Computed values

formula & functional & result \\
\hline
F-43m NiMnSb(111) on P4/mmm FeNi(101) & r²SCAN+rVV10 & work of separation 3.30 J/m²; shortest distance across 2.44 Å; contact potential -1.53 eV \\
film of hexagonal MnTe(10-10) on tetragonal CdZnTe$_2$(001) [zincblende (100)] & r²SCAN+rVV10 & work of separation 0.230 J/m²; shortest distance across 2.99 Å; interface dipole -0.687 eV \\